- Fe2Co2NiPt3 (space group Fmmm): PBEsol formation energy referenced to the P4/mmm phases of FeCoNi₂ and FeCoPt₂ 7.500 meV per atom, Poisson's ratio ν_H in the Hill approximation 0.284, longitudinal wave speed c_L in a polycrystal 5.261 km s⁻¹, isotropic aggregate V_S 2.889 km s⁻¹, elastic-constant Debye temperature T_D 411.7 K